DFT results

1. SrCaRu2O6 (I-42m): GGA-PBEsol atomic volume 12 A^3/atom
2. CuAu-ordered AlGaAs2 (P-4m2): GGA-PBE ω_max(Γ) of the simulation cell 358.0 cm^-1, excess enthalpy over a mechanical mixture of F-43m AlAs and F-43m GaAs 3.633 meV atom⁻¹
3. rhombohedral Ti2CN (R-3m), substitutional Mo impurity at the Ti site, x_Mo = 25%: DFT-LDA density of states within about 0.4 eV of the Fermi energy 0.359 states/eV per atom
4. monoclinic CoNiGeSi (P21/m), (010) facet, 6.5 Å slab: MACE-MPA-0 (machine-learned potential) surface energy γ 1.7 J m-2
5. layered LiCoO2, (11-20) facet, 5.7 Å slab: GGA-PBE surface energy γ 2.0 J m-2
6. fluorite-type PtAl2, substitutional In impurity at the Al site, 1 out of 16: GGA-PBEsol density of states within about 0.4 eV of the Fermi energy 0.387 states/eV per atom
7. orthorhombic WHfO4 (Pmmm), (100) facet, 7.6 Å slab: GGA-PBE work function Φ 3.6 eV
8. 3R-WS2, atomically thin sheet, 2L: r2SCAN+rVV10 cleavage energy 0.4 J m-2
9. orthorhombic MoReS2Te2 (Imm2), (110) facet, 10.1 Å slab: r²SCAN ionisation energy 4.8 eV
10. rhombohedral BiSbMnFeO6 (R3): DFT-LDA magnetic moment per atom 0.7 μB/atom
11. rhombohedral InGaSSe (R3m), atomically thin sheet, 4L: r2SCAN+rVV10 (remark: doubtful) ionisation energy 4.7 eV
12. monoclinic SnSiGe2 (Cm): MACE-MPA-0 (machine-learned potential) excess enthalpy over a mechanical mixture of R3m SnSi3 and R3m SnGe3 13.61 meV atom⁻¹
13. cubic Ca3ZnO4 (P-43m): DFT-LDA atomic volume 15 A^3/atom
14. monoclinic Pb3S2Se (C2/m): GGA-PBEsol a-axis length 18.40 Å, lattice parameter b 4.221 Å, c-axis lattice parameter 8.442 Å, ∠(a, c) of the conventional cell 103.3 °
15. hexagonal BaAlSi (P-6m2), (11-20) facet, 6.4 Å slab: r²SCAN surface energy γ 0.9 J m-2
16. Mo2Cr (I4/mmm), (110) surface, 8.7 Å film: GGA-PBEsol (remark: doubtful) density of states within about 0.2 eV of the Fermi energy 1.014 states/eV per atom